Calculated properties

rSCAN gives CsTlGeCl5Br [Imm2, no. 44] (remark: doubtful: it includes the strain energy of another functional's geometry) an energy of formation of -1.33 eV per atom.
PBEsol predicts that Ga2Al3P3As2 [Imm2, no. 44] has a static permittivity of 11.9.
HSE06+D3 predicts that HgO (mercury oxide) [P3221, no. 154] (+0.8% uniaxial strain parallel to [0001]) (remark: without LO-TO splitting) has a top optical phonon of 631 cm⁻¹.
WC gives intermetallic NbIrCuPt [Pmmm, no. 47] a density of states within about 0.2 eV of the Fermi level of 0.898 states/eV per atom and a mean Fermi velocity of 3.229 10⁵ m/s.
r2SCAN+D4 predicts that Cs2K3NaH4Br2 [Amm2] has a volume of 32.2 Å³ per atom.
evGW0@r2SCAN predicts that intermetallic Na2AgBi [Cmcm, no. 63] has a computed smallest direct gap of 0.933 eV.
HSE06 gives InGa4AlP6 (indium gallium aluminum phosphide) [P3m1, no. 156] a computed band gap of 2.04 eV.
PBEsol gives CsTl2InBr4 (cesium thallium indium bromide) [P2/m, no. 10] a volume of 37.7 Å³ per atom.